{"formula": "Sn3Si2", "sg": "Imm2", "xc": "r²SCAN", "lowest q = 0 optical phonon frequency ν_opt (minus sign if imaginary) [cm-1]": 39.62}